According to r2SCAN + one-dimensional multiphonon theory with HSE06 coupling, Li at an interstitial site in monoclinic hafnium dioxide (net spin 1 μB at charge 0 and 0 μB at charge -1) (remark: one charge is never the lowest (negative U); one charge would lose its carrier to a band; near or past the s-wave limit, so it only shows fast capture; such values missed their lab check badly, and real capture can be far faster) has a direct multiphonon-emission cross section for conduction-band electron capture at 300 K, q = 0 of 5.1e-17 cm². At the HSE06 + one-dimensional multiphonon theory level, a defect pair of the In vacancy and a Li substitutional on Zn in indium gallium zinc oxide (InGaZnO₄) (P2/m) (with its cations ordered, on the In site with 6 O neighbours at a mean 2.19 Å, net spin 3 μB at charge +1 and 2 μB at charge 0) (remark: the same atoms are lower as another defect; from an extrapolated curve; such values missed their lab check badly, and real capture can be far faster) shows a hole capture cross-section σp at 300 K via direct multiphonon emission, defect charge q = 0 before capture of 1.1e-15 cm², a hole capture cross-section σp at 150 K via direct multiphonon emission, defect charge q = 0 before capture of 5.7e-16 cm², a hole capture cross-section σp at 450 K via direct multiphonon emission, defect charge q = 0 before capture of 1.6e-15 cm², a hole capture coefficient Cp at 300 K by direct multiphonon capture, initial charge state 0 of 9.3e-09 cm³/s and an Ea(σp) near 300 K, q = 0 before capture of 0.03 eV. According to r2SCAN + one-dimensional multiphonon theory with HSE06 coupling, an Al substitutional on Zr in m-zirconium oxide (net spin 1 μB at charge 0 and 0 μB at charge -1) (remark: the same atoms are lower as another defect; the host also self-traps holes; from an extrapolated curve; near or past the s-wave limit, so it only shows fast capture; such values missed their lab check badly, and real capture can be far faster) has a hole capture cross-section σp at 300 K via direct multiphonon emission, defect charge q = -1 before capture of 7.2e-14 cm². At the HSE06 + one-dimensional multiphonon theory level, a Sb substitutional on Si in low quartz (silicon dioxide) (net spin 1 μB at charge 0 and 0 μB at charge -1, in a metastable form at charge 0) (remark: other routes probably dominate; such values missed their lab check badly, and real capture can be far faster) shows a hole capture cross-section σp at 300 K via direct multiphonon emission, defect charge q = -1 before capture of 2e-24 cm², a hole capture cross-section σp at 450 K via direct multiphonon emission, defect charge q = -1 before capture of 1.4e-23 cm², a hole capture coefficient Cp at 300 K by direct multiphonon capture, initial charge state -1 of 1.1e-17 cm³/s and an Ea(σp) near 300 K, q = -1 before capture of 0.09 eV. According to HSE06 + one-dimensional multiphonon theory, a N-on-Si antisite in beta-trisilicon tetranitride (net spin 1 μB at charge 0 and 0 μB at charge -1, in a metastable form at charge -1) (remark: other routes probably dominate; depends on where the coupling is taken; such values missed their lab check badly, and real capture can be far faster) has a hole capture cross-section σp at 300 K via direct multiphonon emission, defect charge q = -1 before capture of 2.6e-19 cm², a hole capture cross-section σp at 150 K via direct multiphonon emission, defect charge q = -1 before capture of 2.1e-19 cm², a hole capture cross-section σp at 450 K via direct multiphonon emission, defect charge q = -1 before capture of 5.7e-19 cm², a hole capture coefficient Cp at 300 K by direct multiphonon capture, initial charge state -1 of 3e-12 cm³/s and an Ea(σp) near 300 K, q = -1 before capture of 0.03 eV. At the HISS + one-dimensional multiphonon theory with HSE06 coupling level, the Si vacancy in 3C-carborundum (net spin 2 μB at charge 0 and 3 μB at charge -1, in a metastable form at charge 0) (remark: may be a broken-symmetry spin state; other routes probably dominate; such values missed their lab check badly, and real capture can be far faster) shows a hole capture cross-section σp at 300 K via direct multiphonon emission, defect charge q = -1 before capture of 3.1e-24 cm². At the HISS + one-dimensional multiphonon theory with HSE06 coupling level, C on Si's site next to a vacancy of Si in diamond cubic Si (Fd-3m) (net spin 1 μB at charge +1 and 0 μB at charge 0) (remark: the spin is unsure; may be a broken-symmetry spin state; the carrier changes its orbital on the way; such values missed their lab check badly, and real capture can be far faster) shows a hole capture cross-section σp at 300 K via direct multiphonon emission, defect charge q = 0 before capture of 1.4e-15 cm². According to HSE06 + one-dimensional multiphonon theory, Ir on Al's site in alpha-Al2O3 (R-3c) (net spin 3 μB at charge +3 and 2 μB at charge +2) (remark: the repulsion is overstated; such values missed their lab check badly, and real capture can be far faster) has a hole capture cross-section σp at 300 K via direct multiphonon emission, defect charge q = +2 before capture of 2.7e-23 cm², a hole capture cross-section σp at 450 K via direct multiphonon emission, defect charge q = +2 before capture of 2.8e-22 cm², a hole capture coefficient Cp at 300 K by direct multiphonon capture, initial charge state +2 of 2.1e-16 cm³/s and an Ea(σp) near 300 K, q = +2 before capture of 0.15 eV. According to HSE06 + one-dimensional multiphonon theory, a Rh substitutional on Ga in wurtzite gallium(III) nitride (net spin 1 μB at charge +1 and 2 μB at charge 0) (remark: from an extrapolated curve; such values missed their lab check badly, and real capture can be far faster) has a hole capture cross-section σp at 300 K via direct multiphonon emission, defect charge q = 0 before capture of 1.4e-17 cm², a hole capture cross-section σp at 150 K via direct multiphonon emission, defect charge q = 0 before capture of 7.8e-18 cm², a hole capture cross-section σp at 450 K via direct multiphonon emission, defect charge q = 0 before capture of 3.2e-17 cm², a hole capture coefficient Cp at 300 K by direct multiphonon capture, initial charge state 0 of 1.4e-10 cm³/s and an Ea(σp) near 300 K, q = 0 before capture of 0.04 eV. At the HSE06 + one-dimensional multiphonon theory level, a W substitutional on Hf in hafnium zirconate (HfZrO₄) (Pc) (net spin 0 μB at charge +2 and 1 μB at charge +1) (remark: other routes probably dominate; such values missed their lab check badly, and real capture can be far faster) shows a direct multiphonon-emission cross section for conduction-band electron capture at 300 K, q = +2 of 4.7e-21 cm², a direct multiphonon-emission cross section for conduction-band electron capture at 150 K, q = +2 of 1.6e-21 cm², a direct multiphonon-emission cross section for conduction-band electron capture at 450 K, q = +2 of 2.4e-20 cm², an electron trapping coefficient at 300 K via direct multiphonon emission, trap charge state +2 prior to capture of 4.1e-14 cm³/s and an Ea of the electron capture cross section around 300 K, defect initially in charge state +2 of 0.08 eV. At the HSE06 + one-dimensional multiphonon theory level, Mn on Ge's site in diamond-cubic Ge (Fd-3m) (net spin 4 μB at charge -1 and 5 μB at charge -2) (remark: other routes probably dominate; such values missed their lab check badly, and real capture can be far faster) shows a direct multiphonon-emission cross section for conduction-band electron capture at 300 K, q = -1 of 1e-23 cm², a direct multiphonon-emission cross section for conduction-band electron capture at 450 K, q = -1 of 5.3e-22 cm², an electron trapping coefficient at 300 K via direct multiphonon emission, trap charge state -1 prior to capture of 2.6e-16 cm³/s and an Ea of the electron capture cross section around 300 K, defect initially in charge state -1 of 0.28 eV. According to HSE06 + one-dimensional multiphonon theory, a C substitutional on O in β-gallia (C2/m) (on the O site with 3 Ga neighbours at a mean 1.91 Å, net spin 1 μB at charge +3 and 0 μB at charge +2, in a metastable form at charge +3) (remark: it has rearranged away from the named sites; one charge is never the lowest (negative U); from an extrapolated curve; other routes probably dominate; such values missed their lab check badly, and real capture can be far faster) has a direct multiphonon-emission cross section for conduction-band electron capture at 300 K, q = +3 of 1.2e-16 cm², a direct multiphonon-emission cross section for conduction-band electron capture at 150 K, q = +3 of 5e-17 cm², a direct multiphonon-emission cross section for conduction-band electron capture at 450 K, q = +3 of 2.8e-16 cm², an electron trapping coefficient at 300 K via direct multiphonon emission, trap charge state +3 prior to capture of 2.8e-09 cm³/s and an Ea of the electron capture cross section around 300 K, defect initially in charge state +3 of 0.05 eV. At the DD-r2SCAN + one-dimensional multiphonon theory with HSE06 coupling level, the O vacancy in A-lanthanum(III) oxide (on the O site with 6 La neighbours at a mean 2.73 Å, net spin 0 μB at charge +2 and 1 μB at charge +1, in a metastable form at charge +2) (remark: from an extrapolated curve; other routes probably dominate; depends on where the coupling is taken; such values missed their lab check badly, and real capture can be far faster) shows a direct multiphonon-emission cross section for conduction-band electron capture at 300 K, q = +2 of 4.7e-20 cm². According to r2SCAN + one-dimensional multiphonon theory with HSE06 coupling, a Ru substitutional on Ga in 3C-gallium(III) phosphide (net spin 1 μB at charge 0 and 2 μB at charge -1) (remark: the spin is unsure; from an extrapolated curve; other routes probably dominate; such values missed their lab check badly, and real capture can be far faster) has a direct multiphonon-emission cross section for conduction-band electron capture at 300 K, q = 0 of 3.5e-20 cm².